First-principles data

orthorhombic sodium iron trifluoride in Cmcm, no. 63, uniaxially strained by +2% along [010]; SevenNet-0 (machine-learned potential) (remark: doubtful: it relaxed to a cell whose proportions differ from the given one's by over 8%); energy relative to the unstrained cell: 0.831 meV/atom; uniaxial stress, positive in tension: 1.084 GPa
trigonal VTaSiC3 in P3m1, no. 156, uniaxially strained by -0.5% along [1-100]; CHGNet 0.3.0 (machine-learned potential); energy relative to the unstrained cell: 0.100 meV/atom; uniaxial stress, positive in tension: -0.505 GPa
tetragonal Mg5Pd4Pt in P4/mmm, no. 123, sheared by +3.38% between the [100] and [001] axes; PBEsol; energy relative to the unstrained cell: 4.273 meV/atom; shear stress: 2.615 GPa
orthorhombic SrSc2S3O in Cmc2_1, no. 36, (001)-plane biaxial strain: +2.25%, cell clamped out of plane; vdW-DF2; energy relative to the unstrained cell: 7.564 meV/atom; mean in-plane stress, positive in tension: 2.429 GPa